First-principles data

Crystal & Space group & Theory & V/N [Å³/atom] \\
\hline
Ru$_{2}$Co & Cmcm, #63 & MACE-MPA-0 (machine-learned potential) & 13.0 \\